[r2SCAN+rVV10] P21/c monoclinic phase of ZrO2 with Ga dopants on 9.38% of cation sites and V co-dopants on 9.38%, zero pressure, one Zr26Ga3V3O64 SQS (remark: not checked against measurements; the polar phase is strongly distorted): energy relative to the polar Pca21 phase = -28.5 meV per formula unit
[r2SCAN+rVV10] tetragonal polymorph of ZrO2 (P42/nmc) with 12.5% of its cation sites taken by La and 6.25% by Mo, zero pressure, one Zr26La4Mo2O64 SQS (remark: this method missed its lab check; the tetragonal cell is distorted, and is tetragonal only on average): energy relative to the polar Pca21 phase = -35.4 meV per formula unit
[DFT-LDA] Hf0.5Zr0.5O2 in the monoclinic P21/c phase, Sc substituting on 3.12% of cation sites and F on 1.56% of anion sites, zero pressure, one Zr16Hf15ScO63F SQS (remark: not checked against measurements): energy relative to the polar Pca21 phase = -42.9 meV per formula unit
[r2SCAN+rVV10] antipolar orthorhombic ZrO2 (space group Pbca) with substitutional scandium at 6.25% of cation sites, charge-compensating vacancies at 1.56% of O sites and uncompensated vacancies at another 3.12% of O sites, zero pressure, one Zr30Sc2O61 SQS (remark: not checked against measurements): energy relative to the polar Pca21 phase = -10.5 meV per formula unit
[HSE06 on r2SCAN+rVV10 geometries] antipolar Pbca Hf0.5Zr0.5O2 co-doped with 6.25% Al and 3.12% Ti on the cation sublattice and charge-compensated by 1.56% vacancies on the O sublattice, zero pressure, one Zr15Hf14Al2TiO63 SQS (remark: not checked against measurements): energy relative to the polar Pca21 phase = 8.7 meV per formula unit
[r2SCAN+rVV10] tetragonal polymorph of Hf0.5Zr0.5O2 (P42/nmc) with 6.25% of its cation sites taken by Zn and 6.25% by W, zero pressure, one Hf14Zr14Zn2W2O64 SQS (remark: this method missed its lab check): energy relative to the polar Pca21 phase = 26.1 meV per formula unit
[HSE06 on r2SCAN+rVV10 geometries] tetragonal (P42/nmc) ZrO2 with Zn on 3.12% of the cation sites and Mo on 3.12% of the cation sites, stress-free, one quasi-random Zr30ZnMoO64 cell (remark: the same calculation in r2SCAN+rVV10 missed its lab check): energy relative to the polar Pca21 phase = 7.9 meV per formula unit
[DFT-LDA] tetragonal polymorph of Hf0.5Zr0.5O2 (P42/nmc) with 9.38% of its cation sites taken by Sc and 9.38% by V, zero pressure, one Hf13Zr13Sc3V3O64 SQS (remark: the same calculation in r2SCAN+rVV10 missed its lab check): energy relative to the polar Pca21 phase = -16.9 meV per formula unit
[r2SCAN+rVV10] antipolar Pbca-HfO2 with 6.25% of the host cations replaced by scandium and 3.12% by tungsten, zero pressure, one Hf29Sc2WO64 SQS (remark: not checked against measurements): energy relative to the polar Pca21 phase = -17.6 meV per formula unit
[r2SCAN+rVV10] tetragonal (P42/nmc) ZrO2 with Ge on 6.25% of the cation sites and Sn on 6.25% of the cation sites, stress-free, one quasi-random Zr28Ge2Sn2O64 cell (remark: this method missed its lab check): energy relative to the polar Pca21 phase = -23.1 meV per formula unit
[r2SCAN+rVV10] antipolar Pbca-ZrO2 with 6.25% of the host cations replaced by magnesium and 6.25% by molybdenum, zero pressure, one Zr28Mg2Mo2O64 SQS (remark: not checked against measurements): energy relative to the polar Pca21 phase = -5.6 meV per formula unit
[DFT-LDA] ZrO2 in the monoclinic P21/c phase, V substituting on 12.5% of cation sites and N on 6.25% of anion sites, zero pressure, one Zr28V4O60N4 SQS (remark: not checked against measurements; the polar phase is strongly distorted; a more distorted form of the stress-free polar phase is lower): energy relative to the polar Pca21 phase = -27.9 meV per formula unit
[r2SCAN+rVV10] tetragonal polymorph of Hf0.5Zr0.5O2 (P42/nmc) with 6.25% of its cation sites taken by Ge and 6.25% by Ce, zero pressure, one Hf14Zr14Ge2Ce2O64 SQS (remark: this method missed its lab check): energy relative to the polar Pca21 phase = -36.2 meV per formula unit
[GGA-PBEsol] gadolinium-doped Hf0.75Zr0.25O2, monoclinic P21/c polymorph, 12.5% cation-site substitution, 3.12% of O sites vacant as compensation, zero pressure, one Hf21Zr7Gd4O62 SQS (remark: not checked against measurements): energy relative to the polar Pca21 phase = -27.7 meV per formula unit
[DFT-LDA] antipolar Pbca HfO2 co-doped with 12.5% Al and 6.25% Si on the cation sublattice and charge-compensated by 3.12% vacancies on the O sublattice, zero pressure, one Hf26Al4Si2O62 SQS (remark: not checked against measurements): energy relative to the polar Pca21 phase = -24.5 meV per formula unit
[r2SCAN meta-GGA] Hf0.25Zr0.75O2:Ge (3.12 cat%) in the monoclinic P21/c phase, zero pressure, one Zr24Hf7GeO64 SQS (remark: not checked against measurements): energy relative to the polar Pca21 phase = -48.9 meV per formula unit
[r2SCAN+rVV10] HfO2 in the tetragonal P42/nmc structure with S substituted on 6.25% of the anion sites, Hf32O60S4 supercell, cell shape and volume relaxed to zero stress (remark: this method missed its lab check; the tetragonal cell is distorted, and is tetragonal only on average): energy relative to the polar Pca21 phase = 56.3 meV per formula unit
[r2SCAN+rVV10] Hf0.5Zr0.5O2 in the tetragonal P42/nmc structure with Al replacing 6.25% of the cations and F replacing 3.12% of the anions, zero pressure, one Hf15Zr15Al2O62F2 SQS (remark: this method missed its lab check): energy relative to the polar Pca21 phase = 22.9 meV per formula unit
[HSE06 on r2SCAN+rVV10 geometries] centrosymmetric orthorhombic (Pbcn) Hf0.75Zr0.25O2 with Al dopants on 6.25% of the metal sites and dopant-compensating vacancies on 1.56% of the O sites, zero pressure, one Hf23Zr7Al2O63 SQS (remark: not checked against measurements): energy relative to the polar Pca21 phase = 4.6 meV per formula unit
[r2SCAN meta-GGA] P21/c monoclinic phase of HfO2 with Sc dopants on 9.38% of cation sites and P co-dopants on 9.38%, zero pressure, one Hf26Sc3P3O64 SQS (remark: not checked against measurements): energy relative to the polar Pca21 phase = -42.3 meV per formula unit
[DFT-LDA] vacancy-compensated P21/c ZrO2 with 6.25 cation% Al and 1.56% of the O sites empty (dopants filling adjacent cation layers in sequence, layer normal along c of the polar phase), Zr30Al2O63 supercell, cell shape and volume relaxed to zero stress (remark: not checked against measurements): energy relative to the polar Pca21 phase = -29.2 meV per formula unit
[r2SCAN meta-GGA] HfO2 in the monoclinic P21/c phase, La substituting on 3.12% of cation sites and H on 1.56% of anion sites, zero pressure, one Hf31LaO63H SQS (remark: not checked against measurements): energy relative to the polar Pca21 phase = -46.8 meV per formula unit
[HSE06 on r2SCAN+rVV10 geometries] thulium-doped ZrO2, monoclinic P21/c polymorph, 12.5% cation-site substitution, 3.12% of O sites vacant as compensation, zero pressure, one Zr28Tm4O62 SQS (remark: not checked against measurements): energy relative to the polar Pca21 phase = -48.4 meV per formula unit
[HSE06 on r2SCAN+rVV10 geometries] monoclinic (P21/c) ZrO2 with Sc on 12.5% of the cation sites and W on 6.25% of the cation sites, stress-free, one quasi-random Zr26Sc4W2O64 cell (remark: not checked against measurements): energy relative to the polar Pca21 phase = -66.1 meV per formula unit